{"compound": "otherwise bare amorphous InGaZnO4 slab carrying 7.7 adsorbed HCl per nm²", "system": "removal of one surface atom as H2O(g), surface area of 1.16 nm² per cell", "method": "r²SCAN+rVV10", "remark": "not checked against measurements; a rebuilt layer, which a real surface needn't reach; an upper bound; one patch of a glass that a learned potential made", "ΔE_removal at the most favorable site found, with any ligands drawn from the surface [eV]": 1.96}